Simulation summary

* Au3InGaSb, slab model of the (100) surface, around 8 Å in thickness, indices relative to the ordered structure's axes, outermost In exchanged for Pb: SG4 work function 3.7 eV
* YRh2Zn4 (P42/mnm), (100) surface, 3.7 Å film: PBEsol density of states within about 0.2 eV of the Fermi level 0.401 states/eV per atom
* primitive tetragonal YRh4B4, Ag at the Rh position (Ag_{Rh}), 12.5% Ag doping: rSCAN density of states within about 0.4 eV of the Fermi level 0.369 states/eV per atom
* monoclinic K2MoO2S2 (C2/c), (001) face, d_slab = 12.3 Å: SevenNet-l3i5 (machine-learned potential) surface energy 0.1 J/m2
* monoclinic CsAuClF2 (C2/m), (010) face, d_slab = 9.8 Å: PBEsol electron affinity 5.1 eV
* monoclinic ZrSi2O6 (C2/c), (001) face, d_slab = 10.2 Å: r²SCAN+rVV10 surface energy 1.7 J/m2
* chalcopyrite CdSnP2 (I-42d), Na substituting for Cd, 1 in 10: BEEF-vdW substitution energy 0.7 eV
* Ca5As4P4 (C2/m), neutral Li interstitial, 26-atom cell, from the pure elements: PBEsol (remark: doubtful) formation energy 0.2 eV